We ran r²SCAN on RuAl (CsCl-type) Σ7(321)[-111] STGB with S substituted for Ru (solute concentration per unit boundary area: 1.0 nm⁻²) (remark: not checked against measurements) and found that its segregation energy relative to the equivalent site in bulk RuAl (negative if bound), most stable site is -1.43 eV.